Relaxed structures from a DFT study of N on Si's site at the 90° Shockley partial in Si (Fd-3m)

They can include metastable forms and reference structures, such as a clean host or a free molecule. Learned potentials proposed many of the starting structures, and made any amorphous part.

The defect in the dipole's cell (NSi575, charge +1), relaxed in r2SCAN:
576
Lattice="18.8433 -18.9121 -0.0004 21.0148 18.9121 -0.0003 0 0 15.3992" pbc="T T T"
Si 23.081 -12.985 0.049
Si 18.668 -12.2 0.044
Si 25.253 -12.147 0.042
Si 11.929 -9.852 0.038
Si 18.638 -9.839 0.003
Si 14.169 -9.048 0.005
Si 30.719 5.791 0.049
Si 26.237 6.622 0.003
Si 26.263 9.02 0.026
Si 28.494 9.841 0.045
Si 21.784 9.851 0.004
Si 15.171 12.17 0.033
Si 21.754 12.211 0.041
Si 17.345 13 0.038
Si 21.004 -16.149 0.104
Si 16.548 -15.349 0.093
Si 16.451 -12.988 0.052
Si 7.475 -6.666 0.059
Si 9.706 -5.794 0.053
Si 9.697 -3.375 0.073
Si 31.883 -2.962 0.069
Si 5.069 -2.749 0.112
Si 35.347 2.757 0.106
Si 8.643 2.9 0.132
Si 30.741 3.376 0.062
Si 4.338 3.572 0.105
Si 32.949 6.661 0.054
Si 23.971 12.994 0.054
Si 17.247 15.351 0.087
Si 23.873 15.355 0.094
Si 19.422 16.162 0.097
Si 37.944 -0.393 0.184
Si 2.479 0.404 0.193
Si 35.683 0.401 0.232
Si 31.577 -0.667 0.346
Si 4.737 -0.393 0.262
Si 9.088 0.62 0.535
Si 29.343 -0.903 0.925
Si 11.36 0.631 1.426
Si 15.75 -0.394 1.695
Si 13.151 -3.476 1.828
Si 19.921 -3.534 1.84
Si 26.443 -3.532 1.822
Si 28.677 -2.91 1.841
Si 15.453 -2.74 1.824
Si 22.166 -2.723 1.837
Si 22.512 -0.385 1.818
Si 18.015 0.396 1.762
Si 24.821 0.416 1.796
Si 18.283 2.746 1.822
Si 24.944 2.758 1.824
Si 11.772 2.914 1.786
Si 13.986 3.601 1.806
Si 20.517 3.552 1.839
Si 14.048 5.941 1.844
Si 15.291 -9.842 1.935
Si 21.95 -9.832 1.923
Si 28.515 -9.79 1.868
Si 17.525 -9.052 1.923
Si 24.146 -9.019 1.915
Si 30.732 -6.766 1.861
Si 17.565 -6.688 1.883
Si 24.171 -6.669 1.878
Si 13.083 -5.86 1.884
Si 19.801 -5.893 1.876
Si 26.376 -5.887 1.86
Si 27.256 3.346 1.887
Si 27.353 5.771 1.934
Si 20.626 5.911 1.874
Si 16.255 6.704 1.868
Si 22.859 6.701 1.888
Si 9.681 6.804 1.863
Si 16.28 9.048 1.906
Si 22.896 9.063 1.924
Si 11.895 9.824 1.862
Si 25.131 9.837 1.939
Si 18.476 9.854 1.918
Si 17.69 -16.14 2.024
Si 19.889 -15.345 2.021
Si 13.08 -13.027 1.987
Si 19.785 -12.988 1.974
Si 15.31 -12.213 1.972
Si 21.983 -12.19 1.968
Si 10.808 -9.042 1.965
Si 10.825 -6.632 1.966
Si 32.918 -5.984 1.969
Si 6.32 -5.891 1.987
Si 6.247 -3.517 2.024
Si 34.994 -2.764 2.025
Si 8.467 -2.65 2.033
Si 31.928 2.646 2.03
Si 5.435 2.77 2.04
Si 34.16 3.515 2.022
Si 7.564 3.664 2.044
Si 7.503 5.997 1.971
Si 29.589 6.59 1.974
Si 29.605 9.007 1.969
Si 18.443 12.207 1.959
Si 25.109 12.211 1.972
Si 20.64 13.003 1.97
Si 20.537 15.359 2.014
Si 22.734 16.151 2.025
Si 32.865 -3.656 2.051
Si 1.407 -0.4 2.11
Si 39.011 0.411 2.104
Si 34.613 -0.421 2.18
Si 5.804 0.422 2.211
Si 32.316 0.314 2.322
Si 8.085 -0.311 2.394
Si 12.376 -0.303 3.421
Si 14.672 0.408 3.595
Si 12.027 -2.647 3.744
Si 19.094 -0.399 3.691
Si 21.354 0.412 3.703
Si 14.993 2.753 3.722
Si 17.216 3.54 3.749
Si 10.77 3.762 3.737
Si 25.221 -9.82 3.842
Si 20.861 -9.03 3.843
Si 27.416 -9.044 3.795
Si 14.191 -6.681 3.813
Si 20.905 -6.664 3.804
Si 27.417 -6.723 3.78
Si 29.635 -6.059 3.786
Si 16.448 -5.907 3.8
Si 23.125 -5.839 3.798
Si 29.666 -3.755 3.777
Si 16.554 -3.541 3.755
Si 23.269 -3.464 3.759
Si 18.819 -2.75 3.755
Si 25.514 -2.606 3.756
Si 25.997 -0.201 3.762
Si 28.161 2.292 3.846
Si 21.604 2.763 3.761
Si 23.862 3.551 3.774
Si 17.32 5.897 3.788
Si 23.963 5.91 3.809
Si 10.775 6.068 3.775
Si 12.992 6.749 3.772
Si 19.534 6.701 3.803
Si 26.222 6.654 3.824
Si 12.996 9.072 3.79
Si 19.569 9.059 3.839
Si 15.197 9.833 3.836
Si 16.547 -15.348 3.94
Si 16.453 -12.987 3.9
Si 23.079 -12.989 3.898
Si 18.67 -12.195 3.893
Si 25.251 -12.155 3.89
Si 11.908 -9.887 3.887
Si 18.644 -9.832 3.852
Si 14.152 -9.069 3.854
Si 7.476 -6.664 3.905
Si 9.706 -5.793 3.901
Si 9.698 -3.374 3.921
Si 30.598 3.213 3.924
Si 30.658 5.693 3.903
Si 32.906 6.607 3.905
Si 26.257 9.041 3.856
Si 28.493 9.846 3.887
Si 21.784 9.851 3.852
Si 15.172 12.165 3.883
Si 21.755 12.211 3.89
Si 17.344 13 3.888
Si 23.972 12.994 3.901
Si 17.25 15.352 3.939
Si 23.873 15.355 3.943
Si 19.423 16.162 3.946
Si 21.003 -16.151 3.953
Si 31.753 -2.827 3.958
Si 5.069 -2.75 3.961
Si 37.932 -0.395 4.03
Si 2.478 0.403 4.042
N 27.682 0.5 3.979
Si 35.347 2.757 3.953
Si 8.644 2.899 3.982
Si 4.337 3.569 3.954
Si 4.737 -0.393 4.112
Si 35.666 0.4 4.086
Si 31.141 -0.55 4.252
Si 9.091 0.621 4.385
Si 28.787 -0.394 5.084
Si 11.362 0.63 5.275
Si 15.749 -0.393 5.545
Si 28.577 -2.761 5.566
Si 22.409 -0.379 5.628
Si 18.014 0.396 5.61
Si 24.657 0.435 5.599
Si 11.773 2.914 5.636
Si 28.516 -9.791 5.717
Si 30.738 -6.784 5.714
Si 17.56 -6.691 5.729
Si 24.161 -6.686 5.723
Si 13.084 -5.858 5.732
Si 19.795 -5.895 5.722
Si 26.364 -5.92 5.701
Si 26.422 -3.585 5.665
Si 13.151 -3.475 5.677
Si 19.91 -3.538 5.681
Si 15.453 -2.74 5.673
Si 22.149 -2.724 5.675
Si 18.281 2.745 5.671
Si 24.929 2.773 5.724
Si 27.23 3.455 5.717
Si 13.987 3.601 5.655
Si 20.515 3.553 5.689
Si 27.33 5.841 5.741
Si 14.048 5.94 5.693
Si 20.625 5.911 5.724
Si 16.256 6.703 5.718
Si 22.858 6.703 5.738
Si 9.681 6.803 5.712
Si 11.9 9.812 5.717
Si 13.076 -13.03 5.831
Si 19.783 -12.992 5.823
Si 15.306 -12.215 5.817
Si 21.98 -12.195 5.816
Si 15.288 -9.844 5.781
Si 21.945 -9.84 5.772
Si 17.522 -9.055 5.77
Si 10.809 -9.037 5.811
Si 24.139 -9.031 5.761
Si 10.826 -6.628 5.812
Si 32.909 -5.963 5.797
Si 6.321 -5.891 5.835
Si 7.504 5.995 5.821
Si 29.584 6.604 5.811
Si 16.281 9.046 5.755
Si 29.607 9.016 5.81
Si 22.896 9.064 5.772
Si 25.131 9.838 5.785
Si 18.476 9.854 5.768
Si 18.443 12.208 5.808
Si 25.11 12.211 5.819
Si 20.641 13.003 5.819
Si 17.689 -16.142 5.871
Si 19.887 -15.348 5.869
Si 32.851 -3.625 5.859
Si 6.249 -3.517 5.872
Si 34.987 -2.76 5.866
Si 8.469 -2.65 5.882
Si 39.007 0.409 5.947
Si 31.921 2.638 5.863
Si 5.436 2.77 5.889
Si 34.152 3.511 5.858
Si 7.564 3.663 5.894
Si 20.538 15.358 5.863
Si 22.735 16.15 5.874
Si 1.405 -0.402 5.957
Si 34.55 -0.426 6.004
Si 32.234 0.294 6.146
Si 5.807 0.422 6.059
Si 8.088 -0.311 6.243
Si 12.377 -0.303 7.272
Si 28.027 0.344 7.275
Si 14.672 0.409 7.446
Si 29.629 -3.663 7.514
Si 19.084 -0.396 7.548
Si 25.739 -0.376 7.484
Si 27.422 -9.038 7.644
Si 27.427 -6.716 7.625
Si 29.629 -5.988 7.592
Si 16.454 -5.9 7.649
Si 23.097 -5.88 7.643
Si 16.558 -3.536 7.604
Si 23.204 -3.523 7.606
Si 18.822 -2.747 7.604
Si 25.421 -2.722 7.582
Si 12.028 -2.646 7.594
Si 21.336 0.417 7.56
Si 28.378 2.671 7.632
Si 14.992 2.755 7.574
Si 21.589 2.768 7.62
Si 17.216 3.538 7.6
Si 23.837 3.57 7.643
Si 10.77 3.761 7.587
Si 17.321 5.893 7.637
Si 10.775 6.067 7.625
Si 12.994 6.743 7.624
Si 13 9.063 7.641
Si 16.448 -12.991 7.747
Si 23.081 -12.987 7.747
Si 18.665 -12.202 7.74
Si 25.253 -12.151 7.739
Si 11.928 -9.851 7.735
Si 18.634 -9.841 7.7
Si 25.225 -9.815 7.69
Si 14.167 -9.049 7.702
Si 20.85 -9.046 7.691
Si 14.199 -6.667 7.662
Si 20.883 -6.687 7.652
Si 9.707 -5.792 7.749
Si 23.958 5.925 7.666
Si 19.534 6.699 7.653
Si 26.219 6.667 7.672
Si 26.255 9.049 7.706
Si 19.571 9.057 7.688
Si 15.195 9.841 7.678
Si 28.494 9.848 7.735
Si 21.785 9.851 7.702
Si 15.166 12.178 7.716
Si 21.757 12.21 7.738
Si 17.342 13.003 7.735
Si 21.005 -16.151 7.801
Si 16.542 -15.351 7.784
Si 7.477 -6.662 7.754
Si 9.698 -3.373 7.771
Si 31.777 -2.877 7.803
Si 5.072 -2.75 7.809
Si 35.341 2.755 7.792
Si 8.644 2.898 7.832
Si 30.713 3.38 7.763
Si 4.338 3.571 7.803
Si 30.712 5.793 7.751
Si 32.943 6.662 7.751
Si 23.974 12.992 7.75
Si 17.244 15.355 7.783
Si 23.878 15.354 7.79
Si 19.42 16.163 7.79
Si 37.917 -0.395 7.865
Si 2.483 0.403 7.885
Si 35.643 0.395 7.906
Si 4.74 -0.394 7.958
Si 31.319 -0.606 8.185
Si 9.091 0.619 8.236
Si 29.065 -0.612 9.099
Si 11.364 0.63 9.128
Si 15.747 -0.392 9.399
Si 24.67 0.418 9.432
Si 30.728 -6.756 9.53
Si 26.367 -5.915 9.545
Si 26.433 -3.577 9.506
Si 13.153 -3.471 9.527
Si 19.904 -3.538 9.535
Si 28.644 -2.886 9.456
Si 15.455 -2.738 9.524
Si 22.139 -2.729 9.528
Si 22.413 -0.38 9.477
Si 18.01 0.397 9.468
Si 18.277 2.747 9.527
Si 24.963 2.763 9.544
Si 11.772 2.914 9.488
Si 13.986 3.602 9.509
Si 20.508 3.555 9.547
Si 14.047 5.943 9.548
Si 15.293 -9.836 9.632
Si 21.944 -9.841 9.62
Si 28.517 -9.791 9.565
Si 17.525 -9.052 9.621
Si 24.14 -9.033 9.61
Si 17.56 -6.689 9.58
Si 24.163 -6.689 9.571
Si 32.917 -5.983 9.649
Si 13.088 -5.853 9.583
Si 19.793 -5.897 9.573
Si 27.26 3.501 9.557
Si 20.624 5.913 9.578
Si 27.333 5.873 9.599
Si 16.256 6.702 9.565
Si 22.855 6.71 9.594
Si 9.682 6.804 9.562
Si 16.281 9.045 9.596
Si 22.895 9.069 9.627
Si 11.894 9.834 9.55
Si 25.131 9.84 9.639
Si 18.477 9.852 9.616
Si 17.689 -16.141 9.715
Si 19.887 -15.348 9.716
Si 13.09 -13.013 9.68
Si 19.782 -12.992 9.671
Si 15.317 -12.207 9.668
Si 21.98 -12.196 9.665
Si 10.815 -9.025 9.662
Si 10.829 -6.62 9.664
Si 6.321 -5.891 9.685
Si 32.864 -3.655 9.708
Si 6.248 -3.517 9.723
Si 34.991 -2.758 9.715
Si 8.469 -2.65 9.733
Si 31.956 2.668 9.716
Si 5.434 2.77 9.739
Si 34.178 3.528 9.71
Si 7.563 3.664 9.743
Si 7.503 5.996 9.67
Si 29.594 6.631 9.664
Si 29.61 9.034 9.664
Si 18.445 12.206 9.652
Si 25.11 12.212 9.672
Si 20.642 13.002 9.666
Si 20.543 15.358 9.705
Si 22.74 16.148 9.72
Si 1.409 -0.403 9.796
Si 39.014 0.41 9.777
Si 34.622 -0.412 9.876
Si 5.803 0.421 9.91
Si 32.345 0.33 10.031
Si 8.085 -0.311 10.094
Si 12.38 -0.302 11.126
Si 28.049 0.338 11.087
Si 25.763 -0.387 11.319
Si 14.677 0.407 11.303
Si 29.663 -3.748 11.394
Si 25.432 -2.73 11.426
Si 12.03 -2.645 11.446
Si 19.091 -0.397 11.4
Si 21.346 0.413 11.412
Si 14.992 2.753 11.426
Si 10.769 3.764 11.438
Si 25.222 -9.82 11.54
Si 20.853 -9.044 11.541
Si 27.418 -9.043 11.492
Si 14.2 -6.664 11.513
Si 20.886 -6.685 11.502
Si 27.423 -6.723 11.471
Si 29.643 -6.048 11.459
Si 16.455 -5.898 11.501
Si 23.1 -5.88 11.491
Si 16.557 -3.535 11.457
Si 23.209 -3.524 11.454
Si 18.82 -2.747 11.458
Si 28.401 2.668 11.457
Si 21.604 2.764 11.464
Si 17.212 3.542 11.454
Si 23.863 3.555 11.472
Si 17.319 5.899 11.49
Si 23.966 5.916 11.511
Si 10.773 6.07 11.476
Si 19.534 6.701 11.507
Si 26.223 6.673 11.533
Si 12.987 6.762 11.474
Si 12.989 9.09 11.487
Si 19.569 9.059 11.54
Si 15.2 9.824 11.525
Si 16.558 -15.343 11.637
Si 16.457 -12.984 11.598
Si 23.078 -12.99 11.597
Si 18.671 -12.198 11.592
Si 25.251 -12.155 11.589
Si 11.931 -9.846 11.586
Si 18.638 -9.838 11.551
Si 14.17 -9.045 11.553
Si 7.477 -6.657 11.607
Si 9.708 -5.788 11.602
Si 9.699 -3.371 11.622
Si 31.793 -2.899 11.646
Si 35.363 2.765 11.644
Si 30.731 3.39 11.608
Si 30.72 5.803 11.599
Si 32.951 6.668 11.601
Si 26.256 9.053 11.565
Si 21.784 9.854 11.555
Si 28.495 9.855 11.59
Si 15.179 12.151 11.559
Si 21.754 12.213 11.59
Si 17.348 12.997 11.582
Si 23.973 12.989 11.605
Si 17.263 15.349 11.621
Si 23.874 15.352 11.644
Si 19.435 16.161 11.635
Si 21 -16.152 11.651
Si 5.069 -2.751 11.661
Si 37.969 -0.393 11.714
Si 2.472 0.401 11.736
Si 8.643 2.901 11.682
Si 4.334 3.569 11.653
Si 4.733 -0.394 11.809
Si 35.727 0.413 11.753
Si 31.355 -0.619 12.01
Si 9.089 0.621 12.085
Si 29.095 -0.617 12.909
Si 11.36 0.631 12.976
Si 28.655 -2.885 13.285
Si 15.761 -0.393 13.255
Si 22.435 -0.381 13.329
Si 18.032 0.395 13.328
Si 24.697 0.414 13.276
Si 11.771 2.914 13.337
Si 28.513 -9.784 13.418
Si 30.733 -6.752 13.41
Si 17.563 -6.687 13.431
Si 24.164 -6.686 13.421
Si 13.088 -5.853 13.434
Si 19.797 -5.895 13.424
Si 26.37 -5.915 13.393
Si 26.442 -3.579 13.356
Si 13.155 -3.472 13.38
Si 19.91 -3.536 13.387
Si 15.458 -2.738 13.378
Si 22.148 -2.729 13.378
Si 18.282 2.746 13.374
Si 24.971 2.757 13.388
Si 20.515 3.55 13.391
Si 27.276 3.471 13.4
Si 13.984 3.605 13.355
Si 14.045 5.947 13.392
Si 20.628 5.909 13.427
Si 16.253 6.707 13.419
Si 22.861 6.703 13.44
Si 9.68 6.808 13.414
Si 11.892 9.834 13.423
Si 13.095 -13.009 13.531
Si 19.783 -12.991 13.524
Si 15.321 -12.204 13.519
Si 21.981 -12.194 13.517
Si 15.296 -9.834 13.483
Si 21.945 -9.839 13.472
Si 10.815 -9.027 13.514
Si 17.528 -9.05 13.472
Si 24.142 -9.031 13.461
Si 10.83 -6.621 13.515
Si 32.937 -6.013 13.49
Si 6.32 -5.892 13.539
Si 32.915 -3.695 13.521
Si 27.343 5.852 13.453
Si 7.503 5.999 13.522
Si 29.598 6.627 13.516
Si 29.611 9.031 13.515
Si 16.278 9.05 13.455
Si 22.897 9.064 13.476
Si 25.135 9.828 13.501
Si 18.475 9.854 13.468
Si 18.442 12.208 13.506
Si 25.111 12.205 13.529
Si 20.64 13.004 13.52
Si 17.689 -16.141 13.573
Si 19.888 -15.347 13.57
Si 6.247 -3.518 13.574
Si 35.022 -2.765 13.552
Si 8.467 -2.65 13.583
Si 39.015 0.411 13.649
Si 31.97 2.675 13.559
Si 5.434 2.771 13.589
Si 34.19 3.533 13.56
Si 7.562 3.665 13.594
Si 20.536 15.36 13.563
Si 22.734 16.15 13.575
Si 1.409 -0.401 13.66
Si 34.687 -0.412 13.689
Si 32.439 0.344 13.799
Si 5.801 0.422 13.759
Si 8.083 -0.311 13.943
Si 28.053 0.328 14.907
Si 12.375 -0.303 14.971
Si 14.67 0.409 15.146
Si 29.694 -3.675 15.243
Si 25.778 -0.391 15.183
Si 27.421 -9.031 15.349
Si 27.417 -6.703 15.331
Si 29.628 -6.012 15.334
Si 23.104 -5.877 15.343
Si 16.564 -3.535 15.309
Si 23.215 -3.521 15.307
Si 18.831 -2.746 15.311
Si 25.44 -2.726 15.274
Si 12.027 -2.647 15.295
Si 19.126 -0.398 15.263
Si 21.403 0.406 15.286
Si 28.418 2.649 15.323
Si 14.992 2.756 15.272
Si 21.604 2.761 15.311
Si 17.216 3.541 15.3
Si 23.853 3.553 15.307
Si 10.768 3.762 15.287
Si 17.319 5.897 15.338
Si 10.774 6.069 15.325
Si 12.992 6.749 15.323
Si 12.996 9.071 15.341
Si 25.225 -9.81 15.393
Si 20.853 -9.043 15.393
Si 14.202 -6.666 15.364
Si 20.889 -6.684 15.353
Si 16.458 -5.899 15.352
Si 23.968 5.909 15.36
Si 19.534 6.701 15.353
Si 19.569 9.059 15.389
Si 15.196 9.837 15.387
